| Crystal | Space group | System | Functional | Calculated band gap [eV] |
|---|---|---|---|---|
| HfNb3O8 | Immm, no. 71 | at 3 GPa | PBE | 0.00 |
| GaScO3 | P3m1 | - | PBE | 1.76 |